## bare Al(111) substrate, ordered monolayer of the phosphonic acid C2H7O3P (R-PO(OH)2 → RPO3H* + ½ H2, R = ethyl), 4.15 molecules/nm², 2 per cell
rev-vdW-DF2 results
remark: not checked against measurements
work function of the uncoated surface: 4.23 eV

## bare Ir(111) substrate, ordered monolayer of the alcohol C10H5F17O (R-OH → RO* + ½ H2, R = 1H,1H,2H,2H-perfluorodecyl), 2.24 molecules/nm², 1 per cell
BEEF-vdW on rev-vdW-DF2 geometries results
remark: not checked against measurements
work function of the uncoated surface: 5.72 eV